Computed values

Crystal; System; Functional; Remark; Result
As–Os pair (neutral atoms, isolated); lowest electronic state found, spin-unrestricted; scalar-relativistic r2SCAN; -; "net number of unpaired spins (0.8 Å apart) 1; net number of unpaired spins (0.9 Å apart) 1; net number of unpaired spins (1 Å apart) 1; net number of unpaired spins (1.1 Å apart) 1; net number of unpaired spins (1.2 Å apart) 1; net number of unpaired spins (1.3 Å apart) 1"
P–V pair (neutral atoms, isolated); lowest electronic state found, spin-unrestricted; scalar-relativistic ωB97M-V; unlike r2SCAN's; "net number of unpaired spins (1.1 Å apart) 2; net number of unpaired spins (1.2 Å apart) 2; net number of unpaired spins (1.4 Å apart) 2"
Li–Cd pair (neutral atoms, isolated); lowest electronic state found, spin-unrestricted; scalar-relativistic r2SCAN; -; "net number of unpaired spins (0.35 Å apart) 1; net number of unpaired spins (0.4 Å apart) 1; net number of unpaired spins (0.45 Å apart) 1; net number of unpaired spins (0.5 Å apart) 1; net number of unpaired spins (0.6 Å apart) 1; net number of unpaired spins (0.7 Å apart) 1"
Cu–Sn pair (neutral atoms, isolated); lowest electronic state found, spin-unrestricted; scalar-relativistic r2SCAN; -; "net number of unpaired spins (1.3 Å apart) 3; net number of unpaired spins (1.4 Å apart) 3; net number of unpaired spins (1.5 Å apart) 3; net number of unpaired spins (1.6 Å apart) 1; net number of unpaired spins (1.8 Å apart) 1; net number of unpaired spins (2 Å apart) 1"
F–Ne pair (neutral atoms, isolated); lowest electronic state found, spin-unrestricted; scalar-relativistic Hartree-Fock; unlike r2SCAN's; "net number of unpaired spins (0.4 Å apart) 5; net number of unpaired spins (0.45 Å apart) 3"
Re–Hg pair (neutral atoms, isolated); lowest electronic state found, spin-unrestricted; scalar-relativistic r2SCAN; -; "net number of unpaired spins (0.45 Å apart) 1; net number of unpaired spins (0.5 Å apart) 1; net number of unpaired spins (0.6 Å apart) 1; net number of unpaired spins (0.7 Å apart) 3; net number of unpaired spins (0.8 Å apart) 3; net number of unpaired spins (0.9 Å apart) 3"
Na–Tl pair (neutral atoms, isolated); lowest electronic state found, spin-unrestricted; scalar-relativistic r2SCAN; -; "net number of unpaired spins (2.2 Å apart) 2; net number of unpaired spins (2.4 Å apart) 2; net number of unpaired spins (2.6 Å apart) 2; net number of unpaired spins (2.8 Å apart) 2"
Rh–Hg pair (neutral atoms, isolated); lowest electronic state found, spin-unrestricted; scalar-relativistic r2SCAN; -; "net number of unpaired spins (1 Å apart) 1; net number of unpaired spins (1.1 Å apart) 5; net number of unpaired spins (1.4 Å apart) 1; net number of unpaired spins (1.5 Å apart) 1; net number of unpaired spins (1.6 Å apart) 1; net number of unpaired spins (1.8 Å apart) 1"